DFT results

We ran LDA on Cd2SeTe2Zn in P3m1 and found that its C44 is 15.09 GPa, its νH is 0.354, its speed of sound (longitudinal, polycrystalline) is 3.479 km s⁻¹, its polycrystalline transverse sound velocity is 1.652 km s⁻¹ and its θD from elastic constants is 179.8 K.
We ran r2SCAN on AgBa2Mg in Amm2 and found that its polycrystalline transverse sound velocity is 1.290 km s⁻¹ and its θD from elastic constants is 125.1 K.